DFT results

According to r2SCAN+rVV10, Cs6SI2Cl2 in C2/m has a shortest Cs–S bond length of 3.31 Å, a shortest Cs–Cl bond length of 3.44 Å and a shortest Cs–I bond length of 3.84 Å.
At the r²SCAN level, BaNiSn2 in Cmmm shows a shortest Ni–Ni bond length of 2.47 Å, a shortest Ni–Sn bond length of 2.58 Å and a shortest Ba–Sn bond length of 3.54 Å.
At the r2SCAN+U level, Co4YbO8 in C2/m, monoclinic shows a shortest Co–O bond length of 1.84 Å and a shortest Yb–O bond length of 2.22 Å.
At the r²SCAN level, IrYCa in F-43m, cubic shows a shortest Ca–Ir bond length of 2.94 Å and a shortest Y–Ir bond length of 2.94 Å.
At the r²SCAN level, V3Ti3Ge5 in C2/m, monoclinic shows a shortest V–Ge bond length of 2.47 Å, a shortest Ti–Ge bond length of 2.49 Å and a shortest Ge–Ge bond length of 2.50 Å.
According to r²SCAN, Ca2SrF7 in Cm, monoclinic has a shortest F–F bond length of 2.16 Å, a shortest Ca–F bond length of 2.29 Å and a shortest Sr–F bond length of 2.44 Å.
According to r2SCAN+rVV10, Bi2SnIn3Ca3 in P-62m, hexagonal has a shortest In–Sn bond length of 3.04 Å, a shortest In–Bi bond length of 3.17 Å and a shortest Ca–Sn bond length of 3.28 Å.
According to r2SCAN+rVV10, CuSrBaTe3 in Cmcm, orthorhombic has a shortest Cu–Te bond length of 2.63 Å, a shortest Sr–Te bond length of 3.21 Å and a shortest Ba–Te bond length of 3.46 Å.
According to r²SCAN, Zn2Ni2Y in I4/mmm, tetragonal has a shortest Ni–Zn bond length of 2.37 Å and a shortest Y–Zn bond length of 3.01 Å.
At the r²SCAN level, Cu3KF8 in C2/m, monoclinic shows a shortest Cu–F bond length of 1.87 Å and a shortest K–F bond length of 2.51 Å.
At the r²SCAN level, YSc2ZnC in P4/mmm shows a shortest Sc–C bond length of 2.25 Å, a shortest Y–C bond length of 2.45 Å and a shortest Y–Zn bond length of 3.18 Å.
At the r²SCAN level, PuNa2O2Cl4 in C2/m, monoclinic shows a shortest Pu–O bond length of 1.73 Å, a shortest Pu–Cl bond length of 2.69 Å and a shortest Na–Cl bond length of 2.92 Å.
According to r²SCAN, KSeF5 in Pnma, orthorhombic has a shortest Se–F bond length of 1.74 Å and a shortest K–F bond length of 2.77 Å.
At the r2SCAN+U level, K2CoCr4O14·2H2O in P-1, triclinic shows a shortest O–H bond length of 0.97 Å, a shortest Cr–O bond length of 1.59 Å, a shortest Co–O bond length of 2.02 Å and a shortest K–O bond length of 2.76 Å.
At the r²SCAN level, Al3Mg9La in C2/m, monoclinic shows a shortest Al–Al bond length of 2.87 Å, a shortest Mg–Al bond length of 2.87 Å, a shortest Mg–Mg bond length of 2.93 Å and a shortest La–Mg bond length of 3.52 Å.
According to r2SCAN+rVV10, Sr2NaSbO in P4/mmm, tetragonal has a shortest Na–O bond length of 2.37 Å, a shortest Sr–O bond length of 2.53 Å and a shortest Sr–Sb bond length of 3.47 Å.
At the r²SCAN level, Sc4IrZn3 in P4/mmm shows a shortest Sc–Ir bond length of 2.80 Å and a shortest Sc–Zn bond length of 2.86 Å.
At the r²SCAN level, Mg4Ir7Sb6 in Im-3m shows a shortest Ir–Sb bond length of 2.66 Å and a shortest Mg–Ir bond length of 3.01 Å.
At the r²SCAN level, Ru2CeBa3O9 in P63/mmc, hexagonal shows a shortest Ru–O bond length of 1.97 Å, a shortest Ce–O bond length of 2.22 Å and a shortest Ba–O bond length of 2.84 Å.
At the r²SCAN level, Ag3LaCa in Cmcm, orthorhombic shows a shortest Ag–Ag bond length of 2.73 Å, a shortest Ca–Ag bond length of 3.09 Å and a shortest La–Ag bond length of 3.34 Å.
At the r²SCAN level, strontium aluminum fluoride (SrAlF5) in C2/c, monoclinic shows a shortest Al–F bond length of 1.75 Å and a shortest Sr–F bond length of 2.37 Å.
According to r²SCAN, Nb8Ta in I4/mmm, tetragonal has a shortest Nb–Nb bond length of 2.85 Å and a shortest Ta–Nb bond length of 2.87 Å.
According to r²SCAN, Sc3O in R-3c, rhombohedral has a shortest Sc–O bond length of 2.25 Å.
At the r²SCAN level, EuNi2P4 in Fddd shows a shortest Ni–P bond length of 2.19 Å and a shortest Eu–P bond length of 3.08 Å.